Calculated properties

Q: What does scalar-relativistic CCSD(T) give for a two-atom system of uncharged Os and Hg in free space (for the lowest-energy unrestricted determinant found) (remark: less sure, as one determinant describes the pair poorly; unlike r2SCAN's)?
A: The N_α − N_β at R = 2 Å is 2.

Task: estimate the scalar-relativistic r2SCAN result for a two-atom system of uncharged Re and Ir in free space (for the lowest-energy unrestricted determinant found).
Answer: N_α − N_β at R = 1 Å 4, N_α − N_β at R = 1.1 Å 4, N_α − N_β at R = 1.2 Å 4, N_α − N_β at R = 1.3 Å 2, N_α − N_β at R = 1.4 Å 2 and N_α − N_β at R = 1.5 Å 2